Simulation summary

According to HSE06, a Ge dangling bond (backed by three O) near the interface of GeO2 on Ge(001) (3.7 Å into the amorphous GeO2 from interface 2, total charge 0, reaction: Ge• + H2O → Ge-OH + H) (remark: one path at one site in one model; the released atom ends up bonded, not free; not checked against measurements) has a relative energy of the transition state (zero: separated neutral dangling bond and H$_2$O gas molecule) of 1.59 eV and a formation energy of the final state from the neutral dangling bond and gas-phase H$_2$O of -0.02 eV.